DFT results

gas-phase DEA reaction SiHF2Br + e⁻ → SiF2Br + H⁻; PBE0-D3(BJ)//ωB97X-D3(BJ) (remark: not checked against measurements); thermodynamic threshold energy at 0 K: 3.26 eV
amorphous HfO2 with 6.7 OH per nm², reaction O-H* + HfCl4 → O-HfCl3* + HCl at a full inhibitor layer of iodoethane (bound by EtI → C2H5* + I*; 1.7 per nm²), less one molecule per cell,, 1.19 nm² cell, gas at 10 Pa; transition-state theory on rev-vdW-DF2//r2SCAN+rVV10 (remark: not checked against measurements; one patch of a glass that a learned potential made; with estimated vibrations); Arrhenius activation energy referenced to the adsorbed state at 250 °C: 1.38 eV; base-10 logarithm of the unimolecular rate constant from the adsorbed state in s⁻¹ at 250 °C: -0.2; common logarithm of the rate coefficient for the reverse process (per second) at 250 °C: 5.7; Arrhenius activation energy of the gaseous product's desorption step, 250 °C: 0.46 eV; base-10 logarithm of the product desorption rate constant in s⁻¹ at 250 °C: 9.8; log10 γ (γ = reaction probability per collision) at 250 °C: 0.0
Si3N4 (amorphous, surface NH2: 4.3 nm⁻², surface NH: 4.3 nm⁻²), etch step (*N)3Si(NH2) + HF(g) → (*N)2SiF(NH2) + *NH (HF breaking the Si-N back bond), Si center with Si-N distances of 1.73, 1.73, 1.79 and 1.79 Å before reaction, 1.79 Å bond cleaved, 1.16 nm² simulation cell; transition-state theory on HSE06-D3(BJ)//r2SCAN+rVV10 (remark: r2SCAN+rVV10 missed its lab check on barriers; its edge-sharing tetrahedra may be unusually reactive; one patch of a glass that a learned potential made; one site of one small amorphous model; the surface is metastable, as it has a lower form); decadic logarithm of the barrier-crossing frequency per vacant site in s⁻¹ from the gas at 1 Torr and 250 °C: 0.7; decadic logarithm of the barrier-crossing frequency per vacant site in s⁻¹ from the gas at 1 Torr and 600 °C: 1.2; log10 of the elementary-step rate constant in s⁻¹ from the adsorbed state at T = 25 °C: -2.2; log10 of the elementary-step rate constant in s⁻¹ from the adsorbed state at T = 250 °C: 3.7; log10 of the elementary-step rate constant in s⁻¹ from the adsorbed state at T = 600 °C: 6.8
reactant complex (RC) for gas-phase formation of MoO(N(SiH3)2)(OH)Br2 from MoO2Br2 and SiH3NHSiH3, singlet; second reactant: a molecular model of an imide bridge; surface modeled: silicon nitride; PBE0-D3(BJ)//ωB97X-D3(BJ) (remark: not checked against measurements); H_rel (298 K, separated reactants as zero): -35.6 kJ mol⁻¹